Simulation summary

* InGeTe3 [P-31m, no. 162]: r²SCAN and r²SCAN+rVV10 wavenumber of the highest-lying longitudinal polar phonon 241 1/cm
* Lu2TiO5 [C2/c]: r²SCAN (remark: has imaginary modes; without LO-TO splitting) maximum zone-center phonon frequency (no LO-TO splitting) 719 1/cm
* In4Sn3O12 [P1, no. 1], free carriers (electrons): r²SCAN + spin-orbit coupling absolute Seebeck coefficient S(T = 300 K) at doping level N = 1e+18 cm⁻³ -287 μV K⁻¹, absolute Seebeck coefficient S(T = 300 K) at doping level N = 1e+19 cm⁻³ -116 μV K⁻¹, absolute Seebeck coefficient S(T = 300 K) at doping level N = 1e+20 cm⁻³ -30 μV K⁻¹
* RbNa2AuO2 [Pnnm, no. 58]: r²SCAN wavenumber of the highest-lying longitudinal polar phonon 624 1/cm
* Ba2Mg3F10 [C2/m, no. 12], at a temperature of 300 K: r²SCAN lattice thermal conductivity along the a axis within a single 100 nm grain 1.5 W/m-K, lattice thermal conductivity κ_L of an individual 100 nm crystallite along the b axis 1.7 W/m-K, lattice thermal conductivity κ_L of an individual 100 nm crystallite along the c axis 1.2 W/m-K
* DyRhIn5 [P4/mmm]: r²SCAN unscreened plasma frequency 4.9 eV, v_F,rms 0.82 ×10⁶ m/s, ħω_ln 11 meV, λ-weighted rms phonon frequency √⟨ω²⟩ 13 meV, electron-phonon coupling constant λ times mean square phonon energy 50 meV², λ-weighted median phonon energy 11 meV
* SnB2O3F2 [P31m, no. 157]: r²SCAN ε_inf 3.26, ε_0 − ε_∞ 7.56, refr. index 1.80, n_max − n_min 0.033, sub-gap reflectivity R 0.082, electronic polarisability 8.63 Å³ per formula unit
* Na2TeO4 (disodium tellurate) [Pbcn, no. 60]: r²SCAN r.m.s. amplitude of vibration of sodium parallel to the a axis at 298 K 0.106 Å, rms displacement of Na along the b axis at 298 K 0.120 Å, 298 K rms displacement ⟨u_c²⟩^(1/2) of sodium atoms 0.132 Å, r.m.s. amplitude of vibration of tellurium parallel to the a axis at 298 K 0.084 Å, rms displacement of Te along the b axis at 298 K 0.068 Å, 298 K rms displacement ⟨u_c²⟩^(1/2) of tellurium atoms 0.063 Å